DFT results

According to DFT-r2SCAN, tungsten at an interstitial site (W_i) in theta-alumina (C2/m) (in the lowest-energy configuration along its migration path) (remark: a rival form or path lies close; the supercell may bias an open shell's anisotropy; not checked against measurements) has an algebraically smallest eigenvalue of Pij, the elastic dipole tensor, in the +2 charge state with EF at the valence-band edge (positive if the crystal expands) of 19.9 eV, an elastic dipole P_mid (intermediate eigenvalue, positive for outward expansion of the crystal), charge +2, EF = VBM of 29.0 eV and an elastic dipole tensor, max. principal value (q = +2, EF at VBM, > 0 for expansion) of 34.2 eV.
According to DFT-HSE06, a pair made of oxygen at an interstitial site and chlorine substituting for carbon (O_i–Cl_C) in 4H-silicon carbide (P6_3mc) (ground-state configuration in each charge state) (remark: not checked against measurements) has an algebraically smallest eigenvalue of Pij, the elastic dipole tensor, in the +3 charge state with EF at the valence-band edge (positive if the crystal expands) of 11.4 eV, an elastic dipole P_mid (intermediate eigenvalue, positive for outward expansion of the crystal), charge +3, EF = VBM of 28.9 eV and an elastic dipole tensor, max. principal value (q = +3, EF at VBM, > 0 for expansion) of 47.8 eV.
At the DFT-HSE06 level, zinc substituting for aluminum (ZnAl) in wurtzite aluminum nitride (P6_3mc) (ground-state configuration in each charge state) (remark: not checked against measurements) shows an algebraically smallest eigenvalue of Pij, the elastic dipole tensor, in the +1 charge state with EF at the valence-band edge (positive if the crystal expands) of 0.8 eV, an elastic dipole P_mid (intermediate eigenvalue, positive for outward expansion of the crystal), charge +1, EF = VBM of 6.6 eV and an elastic dipole tensor, max. principal value (q = +1, EF at VBM, > 0 for expansion) of 10.1 eV.
According to DD-r2SCAN, copper at an interstitial site (Cu_i) in baddeleyite-type hafnium oxide (ground-state configuration in each charge state) (remark: not checked against measurements) has an algebraically smallest eigenvalue of Pij, the elastic dipole tensor, in the -1 charge state with EF at the valence-band edge (positive if the crystal expands) of 7.5 eV, an elastic dipole P_mid (intermediate eigenvalue, positive for outward expansion of the crystal), charge -1, EF = VBM of 12.8 eV and an elastic dipole tensor, max. principal value (q = -1, EF at VBM, > 0 for expansion) of 21.2 eV.
At the DD-r2SCAN level, Ga on Si's site next to In on Si's site in diamond cubic Si (Fd-3m) (in its lowest form at each charge) shows an algebraically smallest eigenvalue of Pij, the elastic dipole tensor, in the -1 charge state with EF at the valence-band edge (positive if the crystal expands) of 3.6 eV, an elastic dipole P_mid (intermediate eigenvalue, positive for outward expansion of the crystal), charge -1, EF = VBM of 11.4 eV and an elastic dipole tensor, max. principal value (q = -1, EF at VBM, > 0 for expansion) of 11.4 eV.